Compound, Case, Theory, Remark, Quadrupole coupling C_Q of ²H [MHz], Field-gradient asymmetry η
amorphous InGaZnO4 of low density (5.24 g/cm³), "H atom (neighbours Ga at 1.56 Å (which has 3 O); nearest O at 2.81 and 2.81 Å) at interstitial H (charge -1; as H on metal; nearest metals Ga at 1.6 Å, Zn at 3.1 Å, Zn at 3.2 Å, Ga at 3.2 Å and Zn at 3.3 Å)", DFT (r2SCAN), "such values missed their lab check, which had only other elements; a learned potential made the glass; usually not the lowest form at this charge", 0.075, 0.03